Task: estimate the PET-MAD, on a structure that it relaxed and DFT didn't result for the (11-20) surface plane of ThCu<sub>2</sub>Sn in P6<sub>3</sub>/mmc.
Answer: adsorption energy of C by a learned potential, which relaxed the structure 1.77 eV

Q: What does PET-MAD, on a structure that it relaxed and DFT didn't give for the (010) surface of TbCoGe2 in Cmcm?
A: The adsorption energy of C by a learned potential, which relaxed the structure is 2.18 eV, the adsorption energy of CH3 by a learned potential, which relaxed the structure is 0.51 eV and the adsorption energy of C less that of CH3 by a learned potential, which relaxed the structure is 1.66 eV.

Task: estimate the learned potential, on a structure that it relaxed and DFT didn't result for the (100) surface plane of PdGa in P2<sub>1</sub>3.
Answer: adsorption energy of C by a learned potential, which relaxed the structure 4.06 eV, adsorption energy of CH3 by a learned potential, which relaxed the structure 0.83 eV and adsorption energy of C less that of CH3 by a learned potential, which relaxed the structure 3.23 eV

Q: What does learned potential, on a structure that it relaxed and DFT didn't give for the (001) surface plane of LaIrInGe<sub>2</sub> in P4/nmm?
A: The adsorption energy of C by a learned potential, which relaxed the structure is 2.18 eV, the adsorption energy of CH3 by a learned potential, which relaxed the structure is 0.34 eV and the adsorption energy of C less that of CH3 by a learned potential, which relaxed the structure is 1.83 eV.

Task: estimate the learned potential, on a structure that it relaxed and DFT didn't result for the (112) surface plane of LaIrZnSn<sub>2</sub> in P4/nmm.
Answer: adsorption energy of C by a learned potential, which relaxed the structure 3.12 eV, adsorption energy of CH3 by a learned potential, which relaxed the structure 0.41 eV and adsorption energy of C less that of CH3 by a learned potential, which relaxed the structure 2.71 eV

Task: estimate the PET-MAD, on a structure that it relaxed and DFT didn't result for the (103) surface of TbCo2P2 in I4/mmm.
Answer: adsorption energy of C by a learned potential, which relaxed the structure 3.54 eV, adsorption energy of CH3 by a learned potential, which relaxed the structure 0.65 eV and adsorption energy of C less that of CH3 by a learned potential, which relaxed the structure 2.88 eV

Task: estimate the PET-MAD, on a structure that it relaxed and DFT didn't result for the (111) surface plane of YIr<sub>2</sub>B<sub>2</sub> in Fddd.
Answer: adsorption energy of C by a learned potential, which relaxed the structure 2.01 eV

Q: What does PET-MAD, on a structure that it relaxed and DFT didn't give for the (210) surface plane of TaNiAs in Pnma?
A: The adsorption energy of C by a learned potential, which relaxed the structure is 1.96 eV, the adsorption energy of O by a learned potential, which relaxed the structure is -1.16 eV and the adsorption energy of C less that of O by a learned potential, which relaxed the structure is 3.12 eV.